First-principles data

[DFT-PBE] TaRu3 (Pm-3m): DOS within ~0.2 eV of E_F = 1.150 states/eV per atom, mean Fermi velocity ⟨v_F⟩ = 4.696 10⁵ m/s, polycrystalline shear modulus in the Voigt-Reuss-Hill approximation = 130.5 GPa, modulus of elasticity (Hill average) = 338.7 GPa, elastic constant C11 = 393.9 GPa, elastic constant C12 = 221.7 GPa
[PW91] cubic Laves phase LuAl2, biaxially strained by +1.5% in the (001) plane, cell otherwise fixed: DOS within ~0.2 eV of E_F = 0.591 states/eV per atom
[DFT-r2SCAN] Ru2PtNi (P4/mmm), using the Fe2PtNi cell parameters: DOS within ~0.2 eV of E_F = 0.974 states/eV per atom, mean Fermi velocity ⟨v_F⟩ = 4.313 10⁵ m/s, spin polarisation in the vicinity of the Fermi level = 0.82 %, highest spin moment of any atom = 0.850 μ_B
[DFT-PBEsol] SrVSb2 (I4/mmm) (remark: not the ground state): DOS within ~0.2 eV of E_F = 0.647 states/eV per atom, spin polarisation in the vicinity of the Fermi level = -17.61 %, highest spin moment of any atom = 0.441 μ_B
[DFT-r2SCAN] Cd (Fm-3m): DOS within ~0.2 eV of E_F = 0.350 states/eV per atom
[AM05] Ag3Sb (P-6m2), biaxial ε_∥ = -1%, (0001) plane (remark: doubtful): DOS within ~0.2 eV of E_F = 0.326 states/eV per atom, mean Fermi velocity ⟨v_F⟩ = 10.14 10⁵ m/s
[MS2] Zr2CS2 (I4/mmm), using the Ti2CS2 cell parameters (remark: doubtful): DOS within ~0.2 eV of E_F = 0.088 states/eV per atom
[optB88-vdW] WZrS2Te2 (P-6m2), using the WMoS2Te2 cell parameters: DOS within ~0.2 eV of E_F = 0.625 states/eV per atom
[RPBE] Fe3Co2Mn (P4/mmm): DOS within ~0.2 eV of E_F = 0.777 states/eV per atom, spin polarisation in the vicinity of the Fermi level = 26.38 %, highest spin moment of any atom = 2.833 μ_B
[DFT-PBE] ordered Sn0.125Ge0.875 (Cm): DOS within ~0.2 eV of E_F = 0.042 states/eV per atom
[DFT-PBE] W2Ti (Fmmm): DOS within ~0.2 eV of E_F = 1.008 states/eV per atom, mean Fermi velocity ⟨v_F⟩ = 4.455 10⁵ m/s
[DFT-PBEsol] La3Sn (Pm-3m): DOS within ~0.2 eV of E_F = 1.249 states/eV per atom, mean Fermi velocity ⟨v_F⟩ = 3.247 10⁵ m/s
[DFT (LDA)] ordered Sn0.3Ge0.6Si0.1 (R3m), biaxial ε_∥ = +1%, (0001) plane: DOS within ~0.2 eV of E_F = 0.044 states/eV per atom, E(ε) − E(0) = 2.216 meV atom⁻¹, avg. in-plane stress (+ = tension) = 1.346 GPa
[DFT (LDA)] Ti3SeS2 (Cm), +1.6% uniaxial strain parallel to [100] (remark: doubtful): DOS within ~0.2 eV of E_F = 0.199 states/eV per atom
[DFT-PBEsol] AgNi (P4/mmm), +2.4% uniaxial strain parallel to [001]: DOS within ~0.2 eV of E_F = 1.444 states/eV per atom, mean Fermi velocity ⟨v_F⟩ = 2.568 10⁵ m/s, spin polarisation in the vicinity of the Fermi level = -52.94 %, highest spin moment of any atom = 0.273 μ_B, E(ε) − E(0) = 1.759 meV atom⁻¹, tension-positive uniaxial stress = 1.888 GPa
[AM05] orthorhombic PtSi (Pnma), -1.5% biaxial strain in the (001) plane: DOS within ~0.2 eV of E_F = 0.253 states/eV per atom